Computed values

BaZn2Si2O7 (space group Cmcm), (110) surface, ending in 2 O over Si, from the bulk band edges by HSE06 => E_vac − E_VBM 8.0 eV